formula	symmetry	system	method	mean atomic volume [Å^3/atom]
Fr3CsBr4Cl4	Amm2	-	r2SCAN	43
BaVAsO6	P312	-	PET-OMAD-S (machine-learned potential)	14
CdPbSeTe	P3m1	at 4.5 GPa	HSE06+D3(BJ)	28
In7N3As3Sb	Imm2	-2.4% uniaxial strain along [001]	r2SCAN+D3(BJ)	22